Calculations on a (001) slab of La<sub>3</sub>RhSe<sub>2</sub> (lanthanum rhodium selenide) (about 9 Å thick (on the ordered crystal's own axes), with Te for the outermost Se) with r2SCAN meta-GGA yield a near-Fermi-level density of states (DOS, window half-width ≈ 0.2 eV) of 0.813 states/eV per atom.
With HSE06 hybrid DFT, we obtain for Cl substituting for Se in Cu3NbSeTe3 in R3m (1 in 4) (remark: doubtful: it includes the strain energy of another functional's geometry) an energy of substitution of 1.4 eV.
Calculations on a (100) slab of Zr<sub>4</sub>TaC<sub>4</sub> (zirconium tantalum carbide) in I4/m (7.3 Å film) with HISS (remark: doubtful: it includes the strain energy of another functional's geometry) yield a surface energy per unit area of 2.5 J m⁻².
With SevenNet-l3i5 (machine-learned potential), we obtain for a (11-20) slab of BaV<sub>2</sub>F<sub>6</sub> (barium vanadium fluoride) in P-31m (11.0 Å film) (remark: not the ground state) a surface energy per unit area of 0.6 J m⁻².
Calculations on Lu substituting for Ti (site 3 of 3) in Ba2Ti6O13 in C2/m (1 in 12) with r2SCAN+SOC yield a near-Fermi-level density of states (DOS, window half-width ≈ 0.4 eV) of 0.303 states/eV per atom.
With DFT-LDA, we obtain for Ni<sub>2</sub>As (nickel arsenide) in Fm-3m a near-Fermi-level density of states (DOS, window half-width ≈ 0.4 eV) of 0.775 states/eV per atom.
Calculations on Se<sub>S</sub> (site 1 of 2) in Mg<sub>5</sub>MnS<sub>6</sub> (magnesium manganese sulfide) in C2/m (4.17% Se) with PBEsol+DMFT yield a maximum long-time d-shell magnetic moment in the paramagnetic phase of 4.798 μ_B and an instantaneous d-shell moment (maximum over sites) of 4.819 μ_B.
With HSE06 hybrid DFT, we obtain for Ba<sub>2</sub>SrIn intermetallic in P4/mmm a near-Fermi-level density of states (DOS, window half-width ≈ 0.4 eV) of 0.821 states/eV per atom.
Calculations on S substituting for O in BaBi2O6 in P-31m (1 in 18) with DD-r2SCANH yield a calculated widest gap in the density of states around E<sub>F</sub> of 3.000 eV and a calculated occupied-unoccupied gap of 3.000 eV. Measurements on undoped BaBi2O6 (P-31m) find an optical gap of 1.93 eV (diffuse reflectance).
Calculations on MnFe<sub>3</sub>N<sub>4</sub> (manganese iron nitride) in I-42m with DFT-LDA yield a near-Fermi-level density of states (DOS, window half-width ≈ 0.4 eV) of 0.803 states/eV per atom.
With HSEsol, we obtain for a (11-20) slab of AgBr<sub>3</sub> (silver bromide) in R-3m (12.5 Å film) a calculated minimum direct band gap of 1.370 eV.
Calculations on In<sub>Si</sub> in Co<sub>2</sub>ZrSi<sub>2</sub> (cobalt zirconium silicide) in I4/mmm (1 in 10) with optB88-vdW (remark: doubtful: it includes the strain energy of another functional's geometry) yield an energy of substitution of 2.8 eV.
With DFT (PBEsol), we obtain for Ti<sub>3</sub>IrCo<sub>2</sub> intermetallic in P-3m1 an atomic volume of 13 Å^3/atom.
Calculations on I<sub>Ru</sub><sup>0</sup> in ruthenium(III) iodide in P6<sub>3</sub>/mcm (24-atom cell, I-rich) with r2SCAN+D3(BJ) (remark: doubtful: the reference from which the result counts may be unsound) yield a formation energy E<sub>f</sub> of 0.2 eV.
Calculations on θ-tantalum mononitride with DFT-LDA yield a second-order elastic constant C<sub>33</sub> of 914.2 GPa, a second-order elastic constant C<sub>44</sub> of 272.2 GPa, a ν<sub>VRH</sub> of 0.218, a longitudinal sound velocity v<sub>l</sub> (polycrystalline) of 6.939 km s⁻¹, a polycrystalline transverse sound velocity of 4.166 km s⁻¹ and a Θ<sub>D</sub> (elastic) of 628.6 K.
Calculations on Mn<sub>Mg</sub> (site 1 of 3) in Ca<sub>6</sub>Mg<sub>5</sub>Al intermetallic in C2/m (1 in 10) with rev-vdW-DF2 yield a near-Fermi-level density of states (DOS, window half-width ≈ 0.4 eV) of 0.826 states/eV per atom, a spin polarization near E<sub>F</sub> of -8.48 %, a total spin moment per cell of 4.034 μ_B and a maximum local spin moment of 3.930 μ_B.